First-principles data

Compound; Case; Method; Remark; Transition-state energy referenced to the vapour-phase reactant [eV]
adsorbed NH₃ → adsorbed NH₂ + adsorbed H on Ru(101̄5) bearing 1.2 adsorbed chd per nm²; 1.69 nm² cell, chd: 1,3-cyclohexadiene; RPBE//rev-vdW-DF2; any barrier to entering the layer is left out; 0.59